DFT results

Hg2Zn2O2(SO4)2·H2O [Pbcm]; DFT-r2SCAN; hole mass (along a): 4.9 m_e; hole mass (along c): 6.6 m_e; hole mass (along b): 10 m_e
NpKRb2Se4 [P2/m]; r²SCAN+rVV10; hole mass (along b): 1.7 m_e; hole mass (at 6° from [101]): 13 m_e; hole mass (at 8° from [10−1]): 33 m_e
LiAcS2O8 [P-3m1]; DFT-r2SCAN; hole mass (in the ab plane): 1.4 m_e
BaTlKF6 [P-31c]; DFT-r2SCAN; hole mass (in the ab plane): 5.8 m_e; hole mass (along c): 3.5 m_e
IrMgBa3O6 [R-3c]; DFT-r2SCAN; hole mass (in the ab plane): 5.4 m_e; hole mass (along c): 1.4 m_e
D-type Er2S3; DFT-r2SCAN; hole mass (at 11° from [10−1]): 0.79 m_e; hole mass (along b): 1.1 m_e; hole mass (at 19° from [101]): 2.2 m_e
CrCaB3O7 [Cmme]; r²SCAN+U; hole mass (along c): 2.9 m_e; hole mass (along a): 3.0 m_e; hole mass (along b): 6.4 m_e
AmFe2CaO6 [P2_1]; r²SCAN+U; hole mass (along b): 8.1 m_e; hole mass (at 2° from c): 9.5 m_e; hole mass (at 2° from the normal to the bc plane): 19 m_e
Sr2CrWO6 [P21/c]; r²SCAN+U; hole mass (at 3° from the normal to the ab plane): 2.0 m_e; hole mass (along b): 5.5 m_e; hole mass (at 3° from a): 5.8 m_e
BaMnVF7 [C2/c]; r²SCAN+U; hole mass (at 2° from c): 15 m_e
PtCeSr2O6 [C2/m]; DFT-r2SCAN; hole mass (at 3° from the normal to the bc plane): 1.6 m_e; hole mass (at 3° from c): 3.6 m_e; hole mass (along b): 3.8 m_e
CoNb2O6 [P42/mnm]; r²SCAN+U; hole mass (in the ab plane): 4.2 m_e; hole mass (along c): 8.7 m_e